Computed values

When ordered Cs0.5Rb0.5LiMgO2 [Cm] is calculated with PBEsol+D3 (remark: doubtful: it includes the strain energy of another functional's geometry), the ΔE_mix vs. C2/m CsLiMgO2 and C2/m RbLiMgO2 is 3.854 meV/atom.